{"formula": "orthorhombic BaScAgS2Se", "sg": "Cmcm, no. 63", "xc": "evGW@r2SCAN", "calculated band gap [eV]": 2.79}
{"formula": "tetragonal zinc ruthenium arsenide (ZnRuAs)", "sg": "P4/nmm, no. 129", "xc": "GGA-PBEsol", "resistivity at 300 K [μΩ cm]": 34.3}
{"formula": "cubic Ti-Pd-Zn compound TiPdZn2", "sg": "F-43m, no. 216", "xc": "GGA-PBEsol", "density of states within about 0.2 eV of the Fermi level [states/eV per atom]": 0.492, "mean Fermi velocity [10⁵ m/s]": 3.109, "shear modulus (Hill average) [GPa]": 36.49, "Young's modulus (Hill average) [GPa]": 101.1, "elastic constant C11 [GPa]": 156.9, "elastic constant C12 [GPa]": 141.1}
{"formula": "tetragonal Zr8As3P", "sg": "I4mm, no. 107", "xc": "GGA-PBEsol", "density of states within about 0.4 eV of the Fermi level [states/eV per atom]": 0.593, "shear modulus (Hill average) [GPa]": 57.42, "Young's modulus (Hill average) [GPa]": 151.2, "highest zone-centre vibration of the computed cell [cm⁻¹]": 313.1, "energy of mixing from Zr2As and Zr2P in the P4/nmm structure [meV/atom]": 3.742, "Poisson's ratio (Hill average)": 0.317}
{"formula": "orthorhombic scandium gallium nitride (Sc4GaN5)", "sg": "Immm, no. 71", "xc": "GGA-PBEsol", "bulk modulus [GPa]": 213}
{"formula": "SiSn", "sg": "P-4m2", "xc": "GGA-PBEsol", "remark": "doubtful", "lattice thermal conductivity along the c axis at 300 K [W/(m K)]": 6.944}
{"formula": "hexagonal scandium telluride (ScTe)", "sg": "P63/mmc, no. 194", "case": "+1.6% biaxial strain in the (0001) plane", "xc": "HSE06 hybrid DFT", "calculated band gap [eV]": 0.00}
{"formula": "Pb2AlTaO6", "sg": "Fm-3m", "xc": "vdW-DF2", "bulk modulus [GPa]": 160}
{"formula": "RbCdYF6", "sg": "P312", "xc": "r2SCAN+D3(BJ)-ATM+SOC", "volume [Å³/atom]": 19.6}
{"formula": "rock-salt InN", "sg": "Fm-3m", "case": "+0.5% uniaxial strain along [111]", "xc": "DFT-LDA", "energy relative to the unstrained cell [meV/atom]": 0.233, "uniaxial stress, positive in tension [GPa]": 1.501}
{"formula": "tetragonal scandium hafnium tantalum oxide (ScHfTaO6)", "sg": "P42nm, no. 102", "case": "+3% uniaxial strain along [100]", "xc": "CAM-B3LYP", "calculated band gap [eV]": 8.21}
{"formula": "orthorhombic gold rhodium fluoride (AuRhF4)", "sg": "Cmmm, no. 65", "xc": "r2SCAN+D3(BJ)", "formation energy [eV/atom]": -1.22}
{"formula": "tetragonal copper indium aluminum telluride (CuIn4AlTe8)", "sg": "P-42m, no. 111", "xc": "TASK", "remark": "doubtful", "hole mass (harmonic mean over directions) [m_e]": 0.500}
{"formula": "rhombohedral LaHBr2", "sg": "R3m, no. 160", "case": "on the lattice of LaHCl2", "xc": "rVV10", "lowest optical phonon at the zone centre (negative if imaginary) [cm⁻¹]": 116.1}
{"formula": "MgAl2Se4 spinel", "xc": "MACE-MPA-0 (machine-learned potential)", "volume [Å³/atom]": 22.5}
{"formula": "Te2Se", "sg": "P63mc", "case": "at 1.5 GPa", "xc": "rVV10", "lowest optical phonon at the zone centre (negative if imaginary) [cm⁻¹]": 26.78}
{"formula": "CaCrO4", "sg": "I41/amd", "case": "at 5 GPa", "xc": "B3LYP", "calculated band gap [eV]": 3.89}
{"formula": "CsKPdCl4", "sg": "Pmmm", "case": "+3% biaxial strain in the (001) plane", "xc": "r2SCAN meta-GGA", "static dielectric constant": 5.1}
{"formula": "3R-TaS2", "sg": "R3m, no. 160", "case": "-2% uniaxial strain along [0001]", "xc": "r2SCAN+D3(BJ)", "lowest optical phonon at the zone centre (negative if imaginary) [cm⁻¹]": 234.3}
{"formula": "Ca2AlTaO6", "sg": "Fm-3m", "xc": "GGA-PBEsol", "remark": "without LO-TO splitting", "highest zone-center phonon [cm-1]": 910}
{"formula": "trigonal BaSrSeSO8", "sg": "P3m1, no. 156", "xc": "r2SCAN meta-GGA", "remark": "doubtful", "hole mass (harmonic mean over directions) [m_e]": 2.824}
{"formula": "tetragonal Gd-Sn-Al compound GdSnAl3", "sg": "I4mm, no. 107", "xc": "GGA-PBEsol", "elastic constant C44 [GPa]": -16.28, "largest spin moment on one atom [μB]": 6.954}
{"formula": "trigonal platinum lithium boride (Pt2LiB)", "sg": "P-3m1, no. 164", "xc": "r2SCAN meta-GGA", "lowest optical phonon at the zone centre (negative if imaginary) [cm⁻¹]": 79.01}
{"formula": "trigonal TiSi3C4", "sg": "P3m1, no. 156", "xc": "GGA-PBEsol", "electron effective mass [m_e]": 1.03}